DFT results

At the LDA level, PdAlTe4 [P-1] shows a DOS within ~0.4 eV of EF of 0.465 states/eV per atom.